According to r2SCAN, La3RuPt2Sn3 (space group P-62m, #189) has a calculated VBM–CBM gap of 0.0 eV.

At the HSE06 level, KNaAg2Se2 (space group P-3m1, #164) shows a calculated VBM–CBM gap of 1.0 eV.

At the HSE06 level, K2PbBi2O6 (space group C2/m) shows a calculated VBM–CBM gap of 2.5 eV.

According to r2SCAN, LaScSn (space group P4/nmm, #129) has a calculated VBM–CBM gap of 0.0 eV.

At the r2SCAN+rVV10 level, La5As4Br (space group I4/m) shows a calculated VBM–CBM gap of 0.0 eV.

According to GW (G₀W₀@r2SCAN), CdGaSbS (space group R3m, #160) has a calculated VBM–CBM gap of 1.0 eV.

At the HSE06 level, C12H12AlCl2N (space group P21, #4) shows a calculated VBM–CBM gap of 3.9 eV.

According to HSE06, HgIn2TeS3 (space group P1, #1) has a calculated VBM–CBM gap of 1.7 eV.